c-indium(III) oxide, substitutional Br on the O site, ground-state configuration in each charge state by HSE06 hybrid DFT (remark: the supercell may bias an open shell's anisotropy; not checked against measurements) → (+2/+1) charge transition level above the VBM at -1.5% hydrostatic volume change 0.348 eV, (+2/+1) charge transition level above the VBM at +1.5% hydrostatic volume change 0.393 eV, thermodynamic transition level +2/+1 above the valence band edge for -2% biaxial strain on (001), in the most stable defect orientation 0.408 eV, thermodynamic transition level +2/+1 above the valence band edge for +2% biaxial strain on (001), in the most stable defect orientation 0.409 eV, thermodynamic transition level (+2/+1) relative to the valence band maximum, uniaxial stress along [110] giving -1% strain, energetically preferred orientation 0.333 eV, thermodynamic transition level (+2/+1) relative to the valence band maximum, uniaxial stress along [110] giving +1% strain, energetically preferred orientation 0.354 eV
beta-silicon nitride, substitutional C on the N site, ground-state configuration in each charge state by HSE06 hybrid DFT (remark: the supercell may bias an open shell's anisotropy; its two charges lie on unlike sites or axes; not checked against measurements) → (0/-1) charge transition level above the VBM at -1.5% hydrostatic volume change 2.036 eV, (0/-1) charge transition level above the VBM at +1.5% hydrostatic volume change 2.059 eV, (0/-1) charge transition level above the VBM at -2% biaxial strain in the (001) plane 1.807 eV, (0/-1) charge transition level above the VBM at +2% biaxial strain in the (001) plane 2.287 eV, thermodynamic transition level (0/-1) relative to the valence band maximum, uniaxial stress along [100] giving -1% strain, energetically preferred orientation 1.954 eV, thermodynamic transition level (0/-1) relative to the valence band maximum, uniaxial stress along [100] giving +1% strain, energetically preferred orientation 2.051 eV
CuAu-I ordered GaInAs2 (space group P-4m2), pair made of a missing As atom and a missing In atom, ordered alloy, lowest-energy configuration for each charge state by HSE06 hybrid DFT (remark: not checked against measurements) → (+1/0) charge transition level above the VBM at -1.5% hydrostatic volume change 0.121 eV, (+1/0) charge transition level above the VBM at +1.5% hydrostatic volume change 0.139 eV, (+1/0) charge transition level above the VBM at -2% biaxial strain in the (001) plane 0.159 eV, ε(+1/0) − E_VBM for the lowest-energy orientation under uniaxial stress along tetragonal [100] at -1% strain 0.065 eV, ε(+1/0) − E_VBM for the lowest-energy orientation under uniaxial stress along tetragonal [100] at +1% strain 0.054 eV
low quartz (silicon dioxide), substitutional Cu on the Si site, ground-state configuration in each charge state by HSE06 hybrid DFT (remark: the supercell may bias an open shell's anisotropy; not checked against measurements) → (-1/-2) charge transition level above the VBM at -1.5% hydrostatic volume change 4.343 eV, (-1/-2) charge transition level above the VBM at +1.5% hydrostatic volume change 4.313 eV, (-1/-2) charge transition level above the VBM at -2% biaxial strain in the (001) plane 4.348 eV, (-1/-2) charge transition level above the VBM at +2% biaxial strain in the (001) plane 4.306 eV, thermodynamic transition level (-1/-2) relative to the valence band maximum, uniaxial stress along [100] giving -1% strain, energetically preferred orientation 4.330 eV, thermodynamic transition level (-1/-2) relative to the valence band maximum, uniaxial stress along [100] giving +1% strain, energetically preferred orientation 4.313 eV
diamond cubic silicon, substitutional Cu impurity, ground-state configuration in each charge state by HSE06 hybrid DFT (remark: the spin is unsure) → (+1/0) charge transition level above the VBM at -1.5% hydrostatic volume change 0.155 eV, (+1/0) charge transition level above the VBM at +1.5% hydrostatic volume change 0.162 eV, thermodynamic transition level +1/0 above the valence band edge for -2% biaxial strain on (001), in the most stable defect orientation 0.163 eV, thermodynamic transition level (+1/0) relative to the valence band maximum, uniaxial stress along [110] giving -1% strain, energetically preferred orientation 0.052 eV
m-hafnia, substitutional Mn on the Hf site, ground-state configuration in each charge state by HSE06 hybrid DFT (remark: the supercell may bias an open shell's anisotropy; not checked against measurements) → (-1/-2) charge transition level above the VBM at -1.5% hydrostatic volume change 2.936 eV, (-1/-2) charge transition level above the VBM at +1.5% hydrostatic volume change 2.753 eV, (-1/-2) charge transition level above the VBM at +2% biaxial strain in the (001) plane 2.606 eV, (-1/-2) charge transition level above the VBM at -1% strain under uniaxial stress along [100] 2.903 eV, (-1/-2) charge transition level above the VBM at +1% strain under uniaxial stress along [100] 2.777 eV
monoclinic ZrO2 (space group P21/c), F on O's site next to a vacancy of O, in its lowest form at each charge by HSE06 hybrid DFT (remark: the supercell may bias an open shell's anisotropy; its two charges lie on unlike sites or axes; not checked against measurements) → (+1/0) charge transition level above the VBM at -1.5% hydrostatic volume change 4.750 eV, (+1/0) charge transition level above the VBM at +1.5% hydrostatic volume change 4.733 eV, (+1/0) charge transition level above the VBM at -2% biaxial strain in the (001) plane 4.880 eV, (+1/0) charge transition level above the VBM at +2% biaxial strain in the (001) plane 4.652 eV, (+1/0) charge transition level above the VBM at -1% strain under uniaxial stress along [100] 4.759 eV, (+1/0) charge transition level above the VBM at +1% strain under uniaxial stress along [100] 4.705 eV
zinc-blende GaP (space group F-43m), Si on Ga's site next to a vacancy of P, in its lowest form at each charge by HSE06 hybrid DFT (remark: the pair may not be bound; not checked against measurements) → (+2/0) charge transition level above the VBM at -1.5% hydrostatic volume change 0.794 eV, (+2/0) charge transition level above the VBM at +1.5% hydrostatic volume change 0.933 eV, thermodynamic transition level +2/0 above the valence band edge for +2% biaxial strain on (001), in the most stable defect orientation 0.788 eV, thermodynamic transition level (+2/0) relative to the valence band maximum, uniaxial stress along [110] giving -1% strain, energetically preferred orientation 0.717 eV, thermodynamic transition level (+2/0) relative to the valence band maximum, uniaxial stress along [110] giving +1% strain, energetically preferred orientation 0.830 eV
rutile SnO2 (space group P42/mnm), N on O's site next to N on O's site, in its lowest form at each charge by HSE06 hybrid DFT (remark: the supercell may bias an open shell's anisotropy; not checked against measurements) → (0/-1) charge transition level above the VBM at -1.5% hydrostatic volume change 2.412 eV, (0/-1) charge transition level above the VBM at +1.5% hydrostatic volume change 2.405 eV, (0/-1) charge transition level above the VBM at -2% biaxial strain in the (001) plane 2.391 eV, (0/-1) charge transition level above the VBM at +2% biaxial strain in the (001) plane 2.411 eV, thermodynamic transition level (0/-1) relative to the valence band maximum, uniaxial stress along [100] giving -1% strain, energetically preferred orientation 2.401 eV, thermodynamic transition level (0/-1) relative to the valence band maximum, uniaxial stress along [100] giving +1% strain, energetically preferred orientation 2.404 eV
3C-silicon carbide (space group F-43m), pair made of the H interstitial and the H interstitial, ground-state configuration in each charge state by HSE06 hybrid DFT (remark: the pair may not be bound; not checked against measurements) → (+2/0) charge transition level above the VBM at -1.5% hydrostatic volume change 0.905 eV, (+2/0) charge transition level above the VBM at +1.5% hydrostatic volume change 0.825 eV, thermodynamic transition level +2/0 above the valence band edge for +2% biaxial strain on (001), in the most stable defect orientation 0.642 eV, thermodynamic transition level (+2/0) relative to the valence band maximum, uniaxial stress along [110] giving -1% strain, energetically preferred orientation 0.816 eV, thermodynamic transition level (+2/0) relative to the valence band maximum, uniaxial stress along [110] giving +1% strain, energetically preferred orientation 0.804 eV
hafnium orthosilicate (space group I41/amd), pair made of the H interstitial and the H interstitial, ground-state configuration in each charge state by HSE06 hybrid DFT (remark: the pair may not be bound; not checked against measurements) → (+2/0) charge transition level above the VBM at -1.5% hydrostatic volume change 3.842 eV, (+2/0) charge transition level above the VBM at +1.5% hydrostatic volume change 3.860 eV, (+2/0) charge transition level above the VBM at -2% biaxial strain in the (001) plane 3.880 eV, (+2/0) charge transition level above the VBM at +2% biaxial strain in the (001) plane 3.806 eV, thermodynamic transition level (+2/0) relative to the valence band maximum, uniaxial stress along [100] giving -1% strain, energetically preferred orientation 3.892 eV, thermodynamic transition level (+2/0) relative to the valence band maximum, uniaxial stress along [100] giving +1% strain, energetically preferred orientation 3.877 eV
alpha-Al2O3 (space group R-3c), interstitial Ru, in its lowest form at each charge by HSE06 hybrid DFT (remark: the supercell may bias an open shell's anisotropy; not checked against measurements) → (+2/+1) charge transition level above the VBM at -1.5% hydrostatic volume change 5.401 eV, (+2/+1) charge transition level above the VBM at +1.5% hydrostatic volume change 5.368 eV, (+2/+1) charge transition level above the VBM at -2% biaxial strain in the (001) plane 5.407 eV, (+2/+1) charge transition level above the VBM at +2% biaxial strain in the (001) plane 5.114 eV, thermodynamic transition level (+2/+1) relative to the valence band maximum, uniaxial stress along [100] giving -1% strain, energetically preferred orientation 5.372 eV, thermodynamic transition level (+2/+1) relative to the valence band maximum, uniaxial stress along [100] giving +1% strain, energetically preferred orientation 5.315 eV